First-principles data

Within PBEsol+D3, CaAlLaGa (F-43m, no. 216) is found to have a lowest ω_opt(Γ) (< 0 if imaginary) of 118.8 cm^-1.
PbGe2Te3 (Cm) was studied in rev-vdW-DF2, where its lowest ω_opt(Γ) (< 0 if imaginary) equals 46.42 cm^-1.
Within GGA-PBEsol, B2NP (Pmn21, no. 31) (under 9 GPa) is found to have a lowest ω_opt(Γ) (< 0 if imaginary) of 204.1 cm^-1.
Within HISS, ZrGa2Al3 (P-4m2) is found to have a lowest ω_opt(Γ) (< 0 if imaginary) of 90.30 cm^-1.
Within GGA-PBEsol, CsInF3 (Fm-3m) is found to have a lowest ω_opt(Γ) (< 0 if imaginary) of -46.59 cm^-1.
CaYC4 (Cmmm, no. 65) (uniaxially strained by +3% along [001]) was studied in optB88-vdW, where its lowest ω_opt(Γ) (< 0 if imaginary) equals 82.28 cm^-1.
Within r²SCAN+D3(BJ), 2H-VTe2 (remark: doubtful) is found to have a lowest ω_opt(Γ) (< 0 if imaginary) of 22.22 cm^-1.
Within HSE06 hybrid DFT, ordered ZnS0.2Te0.8 (R3m, no. 160) (+2.25% shear deformation between [11-20] and [0001]) is found to have a lowest ω_opt(Γ) (< 0 if imaginary) of 31.45 cm^-1.
Within r2SCAN meta-GGA, Hf6Nb2VIn3 (Cmmm, no. 65) (remark: doubtful) is found to have a lowest ω_opt(Γ) (< 0 if imaginary) of 52.67 cm^-1.
Within r2SCAN meta-GGA, CdPb2S3 (Immm, no. 71) (+1.6% isotropic strain within the (001) plane) is found to have a lowest ω_opt(Γ) (< 0 if imaginary) of -65.52 cm^-1, an average high-frequency dielectric constant of 11.40 and a zero-frequency electronic refractive index (directional average) of 3.376.
Within r2SCAN meta-GGA, MgSe (P42/mnm, no. 136) (+3.38% shear deformation between [001] and [110]) is found to have a lowest ω_opt(Γ) (< 0 if imaginary) of 16.08 cm^-1, a Tr(κ_L)/3 at room temperature of 9.959 W m-1 K-1, a κ_L (⊥ c, 300 K) of 8.853 W m-1 K-1, a phonon thermal conductivity along the c-axis at room temperature of 12.17 W m-1 K-1 and a lattice thermal conductivity (κ_xx + κ_yy + κ_zz)/3 at room temperature with one isotope per element of 10.44 W m-1 K-1.
hexagonal close-packed Ti was studied in HISS, where its lowest ω_opt(Γ) (< 0 if imaginary) equals -58.49 cm^-1.